First-principles data

With rev-vdW-DF2, we obtain for the band of the umbrella of CH3 bonded to O (3 modes per cell) at the reacting site after the step N-H* + Hf(OMe)4 → N-Hf(OMe)3* + MeOH on β-Si3N4(0001) with 6.0 NH2 and 6.0 NH per nm² (1.5 nm² cell) (remark: such values missed their lab check in r2SCAN+rVV10; the product may have lower forms) an intensity-weighted centroid of the harmonic frequencies of 1417 cm^-1.